Computed values

the gas-phase dissociative ionization e⁻ + SnH3(NiPr2) → SnH3 + NiPr2⁺ (rearranged) + 2 e⁻
functional: r²SCAN-D4//ωB97X-D3(BJ)
remark: not checked against measurements
thermochemical threshold Eth(0 K): 7.45 eV

amorphous In-Ga oxide (In:Ga = 1:5), Ga atom (bonded to 4 O; 3.10 Å from the defect) at an O vacancy holding one H (charge -1; as H on metal; the missing O was bonded to 3 Ga; nearest metals Ga at 1.6 Å, In at 1.8 Å, Ga at 2.1 Å, Ga at 3.1 Å and Ga at 3.4 Å)
functional: r2SCAN meta-GGA
remark: not checked against measurements; a learned potential made the glass; metals trap two of the electrons, and in HSE06 such forms are almost never as stable as charge +1; without the cell's charged background, about 0.2 eV higher per unit of positive charge; with the core hole its sign may differ
initial-state Ga 1s binding energy relative to the average for gallium in the defect-free film: 0.00 eV
initial-state Ga 1s core-level binding energy shift relative to the same atom in the defect-free structure: -0.58 eV

two-atom system of uncharged Fe and Co in free space, unrestricted formalism, lowest electronic state obtained
functional: scalar-relativistic CCSD(T)
remark: unlike r2SCAN's
Nα − Nβ at R = 0.5 Å: 1
Nα − Nβ at R = 1.3 Å: 1
Nα − Nβ at R = 1.4 Å: 1

an isolated pair of neutral Tc and Ir atoms, lowest electronic state found, relative to the separate atoms
functional: scalar-relativistic PBE0
remark: not checked against measurements
two-body interaction energy at 0.8 Å separation: 671.8 eV
two-body interaction energy at 0.9 Å separation: 395.6 eV
two-body interaction energy at 1 Å separation: 235.8 eV

fluorite calcium fluoride, boron dopant on a calcium site
functional: r2SCAN meta-GGA
Bader charge of the B atom in charge state +1: 2.53 e
Bader charge of the B atom in charge state -1: 0.96 e
Bader charge of the B atom in charge state -2: 0.22 e
Bader charge of the B atom in charge state -3: -0.42 e

IGZO (P2/m), oxygen interstitial, ordered cations, spin moment of 0 μB in the +2 charge state and 1 μB in the +1 charge state
functional: HISS
remark: one vibration describes it poorly; such values missed their lab check
effective phonon frequency ħΩ for charge state +2 in the +2/+1 configuration coordinate diagram: 47 meV
effective phonon frequency ħΩ for charge state +1 in the +2/+1 configuration coordinate diagram: 30 meV

amorphous SiO2 with 4.1×10¹⁴ OH/cm², reaction Ru(C6H6)(chd) → Ru(C6H6)* + chd (Ru(C6H6)(chd) = (benzene)(1,3-cyclohexadiene)ruthenium) at a full inhibitor layer of (dimethylamino)trimethylsilane (bound by SiMe3(NMe2) + H* → SiC3H9* + C2H7N; 2.8 per nm²), 1.45 nm² supercell
functional: rev-vdW-DF2//r²SCAN+rVV10
remark: not checked against measurements; a higher saddle may lie on the way; from a constrained structure, not a true saddle; one patch of a glass that a learned potential made; the constraint may raise the top; the slab has a lower form; the true top may be higher
transition-state energy relative to the separated reactants: 4.22 eV
ΔE‡ (from the adsorbed state): 4.77 eV
shift of the transition-state energy by the inhibitor, inhibited less uninhibited surface, each at its best site: 3.50 eV

Zn substitution for Ni at the (110) TB in MnP-type NiSi, most energetically favourable site, 1 impurity atom per 0.68 nm²
functional: r2SCAN meta-GGA
minimum Zn-Si distance from the solute: 2.41 Å
minimum Zn-Ni distance from the solute: 2.57 Å
net Bader charge of the Zn solute: 0.21 e
volume of the Voronoi polyhedron around the Zn solute: 12.9 Å³

gaseous Si(iBu)F2⁻, singlet, anion of: difluoro(isobutyl)silicon
functional: ωB97X-D3(BJ)
Hirshfeld charge on Si: -0.07 e
Hirshfeld charge on the isobutyl ligand: -0.33 e
Hirshfeld charge per F atom: -0.29 e

BN (F-43m), Cr on B's site, in its lowest form at each charge
functional: r2SCAN meta-GGA
remark: not checked against measurements
P_min (q = 0), lowest principal value of the elastic dipole tensor Pij (P > 0 for expansion): 20.7 eV
intermediate principal elastic dipole component, charge 0 (sign convention: positive = expansive): 22.1 eV
maximum eigenvalue of the elastic dipole tensor Pij for q = 0 (positive = expansive): 33.5 eV

gas-phase ion-pair formation e⁻ + Ru(allyl)Br(CO)2 → Ru(allyl)Br(CO)⁻ + CO⁺ + e⁻
functional: B2GP-PLYP-D3(BJ)//ωB97X-D3(BJ)
remark: not checked against measurements
thermochemical threshold Eth(0 K): 13.56 eV

dissociative electron attachment to gas-phase MoH2F2 yielding F⁻ and MoH2F
functional: r²SCAN-D4//ωB97X-D3(BJ)
remark: not checked against measurements; a ground state's spin is unsure
thermochemical threshold Eth(0 K): 2.16 eV

4H-silicon carbide (P6_3mc), pair made of a fluorine dopant on a carbon site and a silicon monovacancy, 4H polytype, charge +1, spin 1, on the hexagonal site of Si and the quasi-cubic site of C, about Cs symmetry, nucleus: Si with 4 C at 1.82 to 1.90 Å, 1.82 Å from the atom with the most spin
functional: HSE06 hybrid DFT
N↑ − N↓ in the atom's Voronoi cell: 0.015 electrons
l = 0 projected spin population in the atom's PAW sphere: -0.003 electrons
net p-electron spin within the atom's projector augmented-wave sphere: -0.004 electrons
d contribution to the site's PAW-sphere spin magnetisation: 0.010 electrons

clean (100) surface of TiN, MoOF4 adsorbed on a full inhibitor layer of acetylacetone (enol) (bound by Hacac → C5H7O2* + ½ H2; 3.4 per nm²), 1.78 nm² supercell
functional: optB88-vdW//r²SCAN+rVV10
remark: not checked against measurements; its electronic state is in doubt; the adsorbed precursor is ionized, so this holds only at about one per cell
energy of molecular adsorption, with negative values meaning bound: -1.66 eV

perovskite phase of SrTiO3, (001) film clamped to the lattice of SrIrO3, space group Ima2
functional: DD-PBE0 on r²SCAN+rVV10 geometries
remark: not checked against measurements
calculated bandgap: 3.58 eV

InP (F-43m) with Si replacing 3.12% of the In atoms (6.1×10²⁰ cm⁻³), periodically repeated neutral impurity, at the pure host's r2SCAN+rVV10 lattice constants, SOC not included
functional: LAK on r²SCAN geometries
remark: the same calculation in HSE06 missed its lab check; the sampled k-points may miss some valleys
optical bandgap increase of the undoped host with as many excess electrons in a homogeneous neutralizing background: 0.883 eV
m*_opt (undoped host + jellium, same electron concentration): 0.292 m_e
unscreened ħω_p (undoped host, same electron count, jellium background): 1.70 eV